DFT results

According to LDA, Ge2SnTeS3 (space group Cm) (remark: doubtful: it includes the strain energy of another functional's geometry) has an excess enthalpy over a mechanical mixture of C2/m Ge2SnTe4 and C2/m Ge2SnS4 of 20.51 meV atom⁻¹.